Relaxed structures from a DFT study of the aqueous cleavage of the Si-O bond of Si(NH2)3-OSiH3 (a cluster model of silicon oxynitride) by H3PO4; 3 further explicit waters

They can include metastable forms and fragments. Learned potentials proposed many of the starting structures.

An intermediate (18 H, 3 N, 8 O, 1 P and 2 Si atoms, singlet), relaxed in B3LYP-D4 in a continuum of water:
32
pbc="F F F"
N 1.716 -0.081 -1.264
Si 0.42 0.782 -0.08
N 1.638 0.934 1.128
N -0.893 1.541 1.133
O 0.117 1.962 -1.186
Si -0.634 2.397 -2.577
O -0.531 -0.571 -0.279
P -1.315 -1.772 0.414
O -0.685 -3.054 -0.058
O -2.786 -1.588 0.177
O -1.059 -1.563 1.98
O 1.999 -2.793 -0.028
O 1.56 -1.643 2.462
O -3.541 1.006 0.011
H 2.024 -0.99 -0.881
H 1.299 -0.291 -2.176
H 2.624 0.907 0.873
H 1.668 -0.72 2.128
H -1.844 1.497 0.721
H -0.704 2.522 1.357
H -2.106 2.278 -2.429
H -0.19 1.52 -3.691
H -0.275 3.802 -2.875
H 1.858 -2.183 1.694
H 2.466 -3.604 -0.278
H -0.949 1.035 2.024
H 1.028 -2.996 -0.105
H -3.317 0.039 0.025
H 1.504 1.569 1.913
H -0.095 -1.672 2.246
H -3.548 1.249 -0.927
H 2.552 0.482 -1.452
